First-principles data

At the r2SCAN+rVV10 level, Nb-ended aluminium diboride-structured NbB2(0001) covered by Pb(111) shows a work of separation of 2.79 J/m², a work of adhesion (at most twice the metal's surface energy) of 0.93 J/m², a contact angle of 0 degrees and a spacing of 2.48 Å.